First-principles data

The etch step *Zr + *OH + HF(g) + HF(g) → *Zr-F + HF(g) + H2O(g) (HF turning OH into H2O, with a second HF as the proton's relay) on hydroxylated monoclinic ZrO2 (-111) surface with terminal OH, bridging OH and H2O at 2.3, 2.3 and 2.3 nm⁻² (cell area 1.33 nm²) was studied in HSE06-D3(BJ)//r²SCAN+rVV10 (remark: not checked against measurements; a higher saddle may lie on the way; a lower path may exist; the product is barely a minimum; the saddle covers only a later part of the step; the saddle covers only part of the step), where its backward barrier from the surface-bound products equals 0.00 eV. Within r²SCAN, B-site C (CB) in h-boron nitride [P6_3/mmc] (μ_tot(q = +1) = 0 μB, μ_tot(q = 0) = 1 μB) (remark: such barriers missed their lab check, and real ones can be far lower) is found to have a ΔEb for electron capture, q = +1 (classical, from potential energy curves along the configuration coordinate) of 2.25 eV, an Eb (Marcus), electron capture, q = +1 of 0.79 eV and a classical h⁺ capture barrier (CCD curve crossing, q_initial = 0) of 1.95 eV. Within rev-vdW-DF2 + harmonic transition-state theory, inward hopping of B atoms at the Ti5Si3(0001) surface with Si/Ti termination (boron at 2.1 atoms per nm², moving from its lowest energy minimum at depths up to 2.15 Å to its lowest at depths of 2.15 to 4.3 Å) (remark: not checked against measurements) is found to have a base-10 logarithm of the rate constant in s⁻¹ at 200 °C of -23.1, a base-10 logarithm of the rate constant in s⁻¹ at 300 °C of -16.8 and a base-10 logarithm of the rate constant in s⁻¹ at 400 °C of -12.3. The ligand transfer F* + TiBr4 → Br* + TiFBr3, which hands Br to a top Ga atom (originally bonded to 3 F and 2 O) on fluorinated β-Ga2O3(010), θ(F) = 11.6 nm⁻² (1.37 nm² supercell) was studied in transition-state theory on ωB97M-V//r²SCAN+rVV10 (remark: r2SCAN+rVV10 missed its lab check on barriers; a higher saddle may lie on the way; the products lie above the transition state; the surface is metastable, as it has a lower form), where its log10 k (k in s⁻¹) at 150 °C, starting from the adsorbed state equals 5.7, its log10 k (k in s⁻¹) at 250 °C, starting from the adsorbed state equals 7.0 and its log10 k (k in s⁻¹) at 350 °C, starting from the adsorbed state equals 7.9. Hf-site W adjacent to Hf-site Sr (WHf–SrHf) in ordered Hf0.5Zr0.5O2 [Pc] (polar orthorhombic phase, Hf and Zr in alternate (001) planes, charge 0, atom: Sr with 8 O at 2.26 to 3.07 Å, part of the defect) was studied in HSE06 ΔSCF on r²SCAN geometries (remark: such values missed their lab check, which had only other elements), where its Sr 3d core-level shift with respect to Sr_Hf in the -2 charge state equals 0.43 eV. A Zn atom (with a share of the trapped electrons; neighbours O at 1.94, 2.11 and 2.26 Å; nearest metal Zn at 2.37 Å; 3.62 Å from the defect) at interstitial H (charge -1; as a hydroxyl; nearest metals Ga at 2.3 Å, Zn at 2.4 Å, Ga at 2.6 Å, Ga at 2.7 Å and Zn at 2.8 Å) in amorphous Ga-Zn-O with Ga:Zn = 1:2 was studied in HSE06 ΔSCF on r²SCAN geometries (remark: not checked against measurements; a learned potential made the glass; it may ionize in a larger cell; metals trap two of the electrons, and in HSE06 such forms are almost never as stable as charge +1; without the cell's charged background, about 0.2 eV higher per unit of positive charge), where its Zn 2p core-level binding energy shift relative to the Zn average in the defect-free film equals -0.63 eV. A C atom (bonded to 3 C at 1.55 to 1.57 Å; 0.5 Å from the defect's centre; 6.6 Å into the 4H-SiC from the interface at the C face (000-1) of 4H-SiC) at a Si vacancy (charge +1; spin moment 1 μB; 6.4 Å into the 4H-SiC from the interface at the C face (000-1) of 4H-SiC) in a stack of SiO2/4H-SiC (polar faces) was studied in HSE06 ΔSCF (remark: atoms' shifts narrowly missed their lab check; one small model of the interface; the mean of any spin-split line; atoms move off their sites), where its EB(C 1s) − ⟨EB⟩(C 1s inside defect-free 4H-SiC) equals 2.63 eV. Within HSE06 at r²SCAN's lattice, As-site C adjacent to an As antisite on the Ga site (CAs–AsGa) in zincblende gallium monoarsenide (charge state +1, C_3v symmetry) is found to have a d(C–As) at the defect (64-atom host supercell, 1 k-point) of 2.020 Å. Al-site Zr adjacent to Al-site Si (ZrAl–SiAl) in wurtzite aluminium nitride (charge +1, spin 1/2, about C1 symmetry, nucleus: Si with 4 N at 1.73 to 1.79 Å, part of the defect, 3.25 Å from the atom with the most spin) was studied in DD-PBE0 on HSE06 geometries, where its N↑ − N↓ in the atom's Voronoi cell equals 0.013 electrons. Interstitial B in hexagonal La2O3 [P-3m1] (in the lowest form on its migration path) was studied in PBEsol (remark: a rival form or path lies close; not checked against measurements), where its charge-state -1 relaxation volume, Fermi level pinned to the valence band edge equals 24.8 Å3 and its relaxation volume of the defect with charge -1, electron chemical potential at the CBM equals 24.5 Å3. One NH3 molecule in amorphous SiOₓ with x = 1.5 (modelled as Si44O66) was studied in r²SCAN on r²SCAN+rVV10 geometries (remark: not checked against measurements; the glass is a bond-switching model; for the intact gas, which may also react with the glass; in some cells a lower path may be missing, or the gas only turns or shifts at the saddle, or one of the path's saddles is unconfirmed, so the barrier may be too low), where its median permeation barrier over 5 cells (highest point on the lowest-barrier path through the glass, relative to the free gas) equals 0.92 eV and its median diffusion activation energy ED (5 cells, maximum along the most favourable pathway through the glass, measured from the most stable site) equals 1.38 eV. Within transition-state theory with Eckart tunneling on ωB97M-V//ωB97X-D3(BJ), the gas-phase conversion of MoOCl3 to MoO(SiHCl2)Cl2 via silylation by SiH2Cl2 with release of HCl (remark: not checked against measurements) is found to have a log10 P_rxn (per collision, T = 100 °C, high-pressure limit) of -21.9, a log10 P_rxn (per collision, T = 200 °C, high-pressure limit) of -18.5, a log10 P_rxn (per collision, T = 300 °C, high-pressure limit) of -16.3 and a log10 P_rxn (per collision, T = 400 °C, high-pressure limit) of -14.7. Zn-site Pt (PtZn) in zincite (zinc monoxide) (charge -1, spin 1/2, about Cs symmetry, nucleus: O with 4 Zn at 1.96 to 1.99 Å, 3.09 Å from the atom with the most spin) was studied in HSE06, where its a_iso(¹⁷O) equals -47.3 MHz, its ¹⁷O dipolar hyperfine coupling T (A∥ = a_iso + 2T) equals -6.75 MHz, its ¹⁷O NQCC equals 0.49 MHz, its EFG asymmetry parameter η equals 0.21, its N↑ − N↓ in the atom's Voronoi cell equals 0.049 electrons and its local s-channel spin population (PAW-sphere projection) equals 0.006 electrons. A Zn atom (bonded to 4 O; 3.29 Å from the defect) at interstitial H (charge -1; as H on metal; nearest metals Zn at 1.7 Å, Zn at 1.8 Å, Zn at 2.4 Å, Zn at 3.0 Å and Zn at 3.3 Å) in amorphous In-Zn-O with In:Zn = 1:3 was studied in HSE06 on r²SCAN geometries (remark: such values missed their lab check; a learned potential made the glass; it may ionize in a larger cell; usually not the lowest form at this charge), where its C_Q(⁶⁷Zn) equals 24.0 MHz. Within r²SCAN+rVV10, the ligand transfer F* + SOCl2 → Cl* + SOFCl, which hands Cl to the added Al atom (originally bonded to 5 F) on defective α-AlF3(01-12) surface with one AlF3 added as an ad-unit (1.92 nm² supercell) is found to have a length of the Cl–Al bond formed in the reaction, in the product geometry of 2.34 Å. perovskite SrZrO3 with 1 Al substituting for Zr and 1 H interstitial per 8 formula units (stress-free P1 cell, most stable ordering found, pseudocubic frame with a ≤ b ≤ c, single-domain state at 0 K, strain held fixed) was studied in LDA (remark: the same calculation in r2SCAN+rVV10 missed its lab check; the cell is polar, so this may be a frozen ferroelectric's response), where its mean static dielectric constant ε0 equals 38.4, its static dielectric constant along a equals 40.3, its static relative permittivity along the b axis equals 34.9 and its static relative permittivity along the c axis equals 40.1. Within HSE06-D3(BJ)//r²SCAN+rVV10, the etch step (*Ge)(*GeH)GeF2 + HF(g) + HF(g) → (*GeH)GeF3 + *GeH + HF(g) (HF breaking the Ge-Ge back bond, with a second HF as the proton's relay; once the site has reacted with 1 HF) on H-covered Ge(110) with one adatom bound to each topmost Ge (cell area 1.36 nm²) (remark: r2SCAN+rVV10 missed its lab check on barriers; a higher saddle may lie on the way; the relay never takes the proton) is found to have a ΔE‡ relative to the adsorbed reactants of 1.85 eV, an E(TS) − E(separated reactants) of 1.00 eV and a ΔE‡_rev (from an intermediate) of 1.81 eV. B at an interstitial site (B_i) in tantalum disilicide [P6_222] (B2H6/H2 atmosphere at 1 bar per gas, in the absence of compound formation) was studied in PBEsol on rescaled r²SCAN geometries (remark: not checked against measurements), where its log10 of the boron solubility (atoms per host atom) at 100 °C equals -14.8, its log10 of the boron solubility (atoms per host atom) at 400 °C equals -6.2 and its log10 of the boron solubility (atoms per host atom) at 800 °C equals -2.1. Within ωB97X-D3(BJ), the protolysis reaction RhH(CO)4(g) + CH3C(O)OH(g) → Rh(CH3C(O)O)(CO)4(g) + H2(g) is found to have a Rh-O distance (new bond, first product) of 2.04 Å, a Mayer bond order between the newly bonded Rh and O atoms in the first product of 0.59, a Hirshfeld charge of Rh in the first product of 0.28 e, a distance between the two newly bonded H atoms in the second product of 0.76 Å and a bond order (Mayer) of the H-H bond created in the second product of 1.00. Within r²SCAN+rVV10, the etch step (*C)3CH + HF(g) → (*C)3CF + H2(g) (HF replacing H) on diamond(111) with one H on each top C atom (cell area 0.88 nm²) is found to have a change in outward dipole moment per cell from the initial surface to the transition state of -0.91 e Å and a Δμ per cell along the outward normal (final minus initial surface, any gaseous product removed) of -0.15 e Å. A Cl atom (bonded to S; one of 2 alike) of intact adsorbed SOCl2 on 0.25 ML O(hcp)/Ru(0001)-(2×2) (θ = 0.99 nm⁻²) was studied in r²SCAN ΔSCF on r²SCAN+rVV10 geometries (remark: at best metastable, as a reacted form is lower), where its Cl 2p3/2 BE (vs. EF, one-point calibration to experiment) equals 198.25 eV. Within LAK on r²SCAN geometries, an O atom (bonded to 3 In; 3.33 Å from the defect) at an O vacancy holding two H (charge 0; as two H on metals; the missing O was bonded to 1 In and 2 Ga; nearest metals Ga at 2.0 Å, Ga at 2.2 Å, In at 2.3 Å, Ga at 2.8 Å and Ga at 3.5 Å) in amorphous In-Ga-O with In:Ga = 1:2 (remark: such values missed their lab check; a learned potential made the glass) is found to have a nuclear quadrupole coupling constant C_Q of ¹⁷O of 4.59 MHz. gaseous MoO(CH2SiH2CH2SiH2F)F3 was studied in ωB97X-D3(BJ), where its net dipole moment equals 3.57 D. An O atom (neighbours Ga at 1.85 Å (which has 5 O), Ga at 1.88 Å (5 O), Ga at 1.94 Å (4 O); 2.62 Å from the defect) at an O vacancy (charge 0; the missing O was bonded to 3 Ga; nearest metals Ga at 1.5 Å, Ga at 1.6 Å, Ga at 2.1 Å, Ga at 3.3 Å and Ga at 3.4 Å) in amorphous In-Ga-O with In:Ga = 1:5 (spectral broadening 1 eV, measured ZnO peak used as the energy calibration standard) was studied in LAK with a full core hole on r²SCAN geometries (remark: such values missed their lab check; a learned potential made the glass), where its O K-edge XANES onset energy at σ = 0.25 Mb equals 532.20 eV, its centroid energy of the O K-edge absorption spectrum between 528 and 548 eV equals 539.06 eV, its photon energy of the 1st of 5 absorption maxima at the oxygen K edge equals 533.9 eV, its energy of the 2nd of 5 peaks in the O K-edge XANES equals 535.7 eV, its energy position of peak 3 of 5 in the O K-edge absorption spectrum equals 538.2 eV and its photon energy of the 4th of 5 absorption maxima at the oxygen K edge equals 541.4 eV.